Q: What does DFT-r2SCAN give for Mg₂Rh₂As in P4/mbm?
A: The reflectance (450 nm) is 48 %, the reflectance (550 nm) is 48 %, the reflectance (633 nm) is 53 % and the reflectance (650 nm) is 53 %.

Task: estimate the r2SCAN+rVV10 result for Pb2SbAt in R-3m.
Answer: reflectance (450 nm) 68 %, reflectance (550 nm) 60 %, reflectance (633 nm) 62 % and reflectance (650 nm) 61 %

Task: estimate the DFT-r2SCAN result for Lu₈Te in P6̄2m.
Answer: reflectance (450 nm) 54 %, reflectance (550 nm) 52 %, reflectance (633 nm) 53 % and reflectance (650 nm) 52 %

Q: What does DFT-r2SCAN give for La3Ni2Si4 in C2/m?
A: The reflectance (450 nm) is 44 %, the reflectance (550 nm) is 49 %, the reflectance (633 nm) is 48 % and the reflectance (650 nm) is 48 %.

Task: estimate the DFT-r2SCAN result for La₃Cu₂Al₇ in R3̄m.
Answer: reflectance (450 nm) 62 %, reflectance (550 nm) 63 %, reflectance (633 nm) 63 % and reflectance (650 nm) 63 %

Q: What does DFT-r2SCAN give for LaGa6 in P4/nbm?
A: The reflectance (450 nm) is 59 %, the reflectance (550 nm) is 62 %, the reflectance (633 nm) is 65 % and the reflectance (650 nm) is 64 %.

Q: What does DFT-r2SCAN give for CaZn₄ in I4/mmm?
A: The reflectance (450 nm) is 68 %, the reflectance (550 nm) is 80 %, the reflectance (633 nm) is 78 % and the reflectance (650 nm) is 78 %.

Q: What does DFT-r2SCAN give for MgZr4S8 in C2/m?
A: The reflectance (450 nm) is 36 %, the reflectance (550 nm) is 28 %, the reflectance (633 nm) is 20 % and the reflectance (650 nm) is 19 %.

Task: estimate the DFT-r2SCAN result for L21 Ru₂NbAl.
Answer: reflectance (450 nm) 58 %, reflectance (550 nm) 54 %, reflectance (633 nm) 53 % and reflectance (650 nm) 53 %

Task: estimate the DFT-r2SCAN result for Ca₂Ag₂In in C2/c.
Answer: reflectance (450 nm) 67 %, reflectance (550 nm) 69 %, reflectance (633 nm) 71 % and reflectance (650 nm) 71 %

Q: What does DFT-r2SCAN give for Pd₅AuGa₆ in Cmmm?
A: The reflectance (450 nm) is 52 %, the reflectance (550 nm) is 60 %, the reflectance (633 nm) is 63 % and the reflectance (650 nm) is 64 %.

Task: estimate the DFT-r2SCAN result for ScGa3Al2 in Cmmm.
Answer: reflectance (450 nm) 71 %, reflectance (550 nm) 73 %, reflectance (633 nm) 71 % and reflectance (650 nm) 71 %

Task: estimate the DFT-r2SCAN result for YGa₆ in P4/nbm.
Answer: reflectance (450 nm) 66 %, reflectance (550 nm) 63 %, reflectance (633 nm) 66 % and reflectance (650 nm) 66 %

Q: What does DFT-r2SCAN give for Y5In2Ge2 in Cmce?
A: The reflectance (450 nm) is 41 %, the reflectance (550 nm) is 45 %, the reflectance (633 nm) is 48 % and the reflectance (650 nm) is 48 %.

Q: What does DFT-r2SCAN give for W5Sb4 in I4/m?
A: The reflectance (450 nm) is 43 %, the reflectance (550 nm) is 43 %, the reflectance (633 nm) is 46 % and the reflectance (650 nm) is 47 %.

Q: What does DFT-r2SCAN give for HfNi₁₅Sn₄ in P4/mmm?
A: The reflectance (450 nm) is 48 %, the reflectance (550 nm) is 62 %, the reflectance (633 nm) is 68 % and the reflectance (650 nm) is 68 %.

Task: estimate the DFT-r2SCAN result for DyPdGa in Pnma.
Answer: reflectance (450 nm) 42 %, reflectance (550 nm) 52 %, reflectance (633 nm) 61 % and reflectance (650 nm) 62 %

Q: What does DFT-r2SCAN give for Ba₂Ag₄GaSn₃ in P4̄m2?
A: The reflectance (450 nm) is 38 %, the reflectance (550 nm) is 51 %, the reflectance (633 nm) is 60 % and the reflectance (650 nm) is 61 %.

Task: estimate the DFT-r2SCAN result for Ti₂ZnN in R3̄m.
Answer: reflectance (450 nm) 47 %, reflectance (550 nm) 54 %, reflectance (633 nm) 57 % and reflectance (650 nm) 57 %

Task: estimate the DFT-r2SCAN result for Sr₂CaPd₂Pt₇ in R3̄m.
Answer: reflectance (450 nm) 55 %, reflectance (550 nm) 63 %, reflectance (633 nm) 65 % and reflectance (650 nm) 66 %

Task: estimate the DFT-r2SCAN result for ScRhAu in P63/mmc.
Answer: reflectance (450 nm) 55 %, reflectance (550 nm) 56 %, reflectance (633 nm) 58 % and reflectance (650 nm) 58 %

Q: What does DFT-r2SCAN give for Y2Pd5Zn5 in Pmmm?
A: The reflectance (450 nm) is 44 %, the reflectance (550 nm) is 57 %, the reflectance (633 nm) is 65 % and the reflectance (650 nm) is 66 %.

Q: What does DFT-r2SCAN give for Sr4Rh3C5 in C2/m?
A: The reflectance (450 nm) is 37 %, the reflectance (550 nm) is 37 %, the reflectance (633 nm) is 36 % and the reflectance (650 nm) is 35 %.

Task: estimate the DFT-r2SCAN result for Sc3Ni4Zn4 in Immm.
Answer: reflectance (450 nm) 60 %, reflectance (550 nm) 65 %, reflectance (633 nm) 64 % and reflectance (650 nm) 64 %